DFT results

amorphous InGaZnO_x (In/Ga/Zn molar ratio 1/1/4), O atom (bonded to 1 Ga and 3 Zn; 2.97 Å from the defect) at an O vacancy holding one H (charge -1; as H on metal; the missing O was bonded to 2 Ga and 1 Zn; nearest metals Ga at 1.8 Å, Zn at 1.9 Å, Ga at 2.7 Å, Ga at 3.1 Å and Ga at 3.4 Å) by r2SCAN (remark: not checked against measurements; a learned potential made the glass; it may ionize in a larger cell; metals trap two of the electrons, and in HSE06 such forms are almost never as stable as charge +1; without the cell's charged background, about 0.2 eV higher per unit of positive charge; with the core hole its sign may differ) -> initial-state O 1s core-level shift (CLS) from the mean O binding energy in the defect-free film -0.14 eV, O 1s binding energy shift without final-state effects, relative to the same atom in the absence of the defect -0.05 eV
Ge1 Nb1 Ni1 in Pnma, r2SCAN structure, axes b < a < c by LAK -> ballistic conductance per unit area across the (111) plane 0.356 ×10¹⁵ S/m²
ferroelectric LiTaO3, arsenic on the oxygen site (As_O) by HSE06 -> closest arsenic–oxygen distance, charge state +3 1.79 Å, displacement of As from the lattice site in charge state +3 1.29 Å, closest arsenic–oxygen distance, charge state +1 1.95 Å, displacement of As from the lattice site in charge state +1 0.78 Å, closest arsenic–lithium distance, charge state -1 2.28 Å, displacement of As from the lattice site in charge state -1 0.63 Å
adlayer of atomic C on Si-terminated MnP-type RhSi(011) (axes b < a < c), 1.58 nm² cell by RPBE//rev-vdW-DF2 (remark: not checked against measurements; the surface itself rearranges) -> mean formation energy per adsorbate at 10.1 per nm², against CH4(g) and H2(g) 3.27 eV
clean a-InGaZnO4 slab, surface Ga atom (bonded to 4 O, and to Cl of the adsorbate; 2.1 Å below the adsorbate-free surface's top heavy atom) beside intact adsorbed HfCl4, coverage 0.86 per nm² by r2SCAN on r2SCAN+rVV10 geometries (remark: one small patch, and a learned potential made the glass) -> net Bader charge of the gallium atom in the ground state 1.92 e, q_Bader(Ga) with the core hole (hole charge included) 2.28 e
wurtzite CoO(0001) with 5.7 bridging OH per nm² (a model of cobalt's native oxide), reaction Hf(OiPr)4 → Hf(OiPr)3* + OiPr* (Hf(OiPr)4 = tetraisopropoxohafnium), 1.40 nm² cell, gas at 10 Pa by transition-state theory on HSE06-D3(BJ)//r2SCAN+rVV10 (remark: r2SCAN+rVV10 missed its lab check on sticking probabilities; includes a rearrangement of the surface; the saddle may be that of another motion; with estimated vibrations) -> log10 of the rate constant from the adsorbed state in s⁻¹ at 250 °C 3.1
the reaction Hf(Cp)* → Hf* + (Cp)* on Hf/N-terminated HfN(100) by optB88-vdW//rev-vdW-DF2 (remark: this method puts whole depositions too far uphill; the program warned about an electronic state) -> ΔE_rxn (species adsorbed separately) 0.98 eV
clean Mo(110) surface, MoCl5 adsorbed on a full inhibitor layer of butylamine (bound by BuNH2 → C4H10N* + ½ H2; 5.9 per nm²), 1.54 nm² cell, gas at 10 Pa by transition-state theory on r2SCAN+rVV10 (remark: not checked against measurements; each molecule is taken to wait as the bound ion; it binds more strongly between the inhibitors; the adsorbed precursor is ionized, so this holds only at about one per cell; with estimated vibrations) -> lg θ_eq for molecular adsorption at 400 °C, with no reactions considered -1.4
O-site N dopant in a-In2O3, mean over sites by r2SCAN (remark: a learned potential made the glass; not checked against measurements, and a related check on crystals missed; a single hole may be bound too weakly) -> effective U of the defect 0.11 eV
wurtzite-structure Al0.67Sc0.33N with 16.7% of its cation sites occupied by Y, (0001) film at -2% biaxial strain, one quasi-random Al24Sc16Y8N48 cell, single domain by r2SCAN (remark: not checked against measurements) -> stiffness matrix element C11 262 GPa, stiffness matrix element C12 151 GPa, stiffness matrix element C13 131 GPa, stiffness matrix element C33 201 GPa, stiffness matrix element C44 78 GPa
carbon-depositing step CCC* → C2* + C* on mixed aluminum/scandium-terminated Al3Sc(111) by r2SCAN+rVV10//rev-vdW-DF2 (remark: the same calculation in rev-vdW-DF2 missed its lab check) -> activation energy from the adsorbed reactant 0.95 eV
GaAs in F-43m, Si on Ga's site at the As core of the 90° Shockley partial, Burgers vector 1/6⟨112⟩, line along ⟨110⟩, glide plane (111), core structure: glide set, with the double-period reconstruction, one defect per 16.0 Å of line by r2SCAN (remark: this method missed its lab check in Si; includes the potential of a charged line, which depends on the cell) -> defect–dislocation interaction energy, attraction counted as positive, Fermi energy 0.2 eV above the valence band edge 0.04 eV, defect–dislocation interaction energy, attraction counted as positive, Fermi energy 0.82 eV above the valence band edge 1.35 eV
NiI_ads → Ni_ads + I_ads on NiSi2(111), Si-terminated by harmonic transition-state theory on r2SCAN+rVV10//rev-vdW-DF2 (remark: the same calculation in rev-vdW-DF2 missed its lab check on barriers) -> log10 k_f(200 °C) in s⁻¹ 6.0, log10 k_f(300 °C) in s⁻¹ 7.0, log10 k_f(400 °C) in s⁻¹ 7.8, log10 of the reverse rate coefficient in s⁻¹ per surface site at 300 °C, for unit coverages of the reacting species 7.4
monoclinic HfO2 in P21/c, Co on Hf's site by DD-RSH-CAM (remark: less sure for a partly filled d or f shell; this method missed its lab check) -> trap level E_t − E_v (+/0) 1.13 eV, trap depth E_c − E_t (+/0) 5.65 eV, trap level E_t − E_v (0/−) 1.77 eV, trap depth E_c − E_t (0/−) 5.01 eV, trap level E_t − E_v (−/2−) 2.81 eV, trap depth E_c − E_t (−/2−) 3.98 eV
wurtzite CoO(0001) with 5.7 bridging OH per nm² (a model of cobalt's native oxide) versus methylated amorphous SiO2 (a model of SiOCH), with 2.8 Si-CH3 and 1.4 OH per nm², initial uptake of bis(ethylcyclopentadienyl)ruthenium after the inhibitor acetic acid (100 Pa; a layer with a one-molecule gap in each cell wherever it stays, which leaves SiOCH with none), precursor at 10 Pa by transition-state theory on rev-vdW-DF2//r2SCAN+rVV10 (no better than guessing on published processes) (remark: this method missed its lab check on sticking probabilities; first steps on ideal surfaces, not a film's selectivity; one patch of a glass that a learned potential made; the slab may have a lower form; this approach missed its lab check on selectivity; this method nearly closes the oxide's gap; uptake on SiOCH may be too high; uptake on oxidised Co may be too low) -> log₁₀ of the uptake-rate ratio of oxidized Co to SiOCH at 250 °C -2.1, log₁₀ of the uptake-rate ratio of oxidized Co to SiOCH at 350 °C -1.8
clean TiSi2(001) with the C54 structure, reaction HfCp(NMe2)3 → Hf(C5H5)(NMe2)2* + NMe2* (HfCp(NMe2)3 = (cyclopentadienyl)tris(dimethylamido)hafnium), 1.57 nm² cell, gas at 10 Pa by transition-state theory on optB88-vdW//r2SCAN+rVV10 (remark: r2SCAN+rVV10 missed its lab check on sticking probabilities; a higher saddle may lie on the way; other bonds change too; the adsorbed molecule has a nearly broken bond; the product can fall back, so it assumes a further step that takes 1 s; the slab has a lower form) -> log10(r_net / s⁻¹) per site at 150 °C, competing reactions neglected 1.9, log10(r_net / s⁻¹) per site at 250 °C, competing reactions neglected 1.3, log10(r_net / s⁻¹) per site at 350 °C, competing reactions neglected 0.6, log10(r_net / s⁻¹) per site at 450 °C, competing reactions neglected -1.9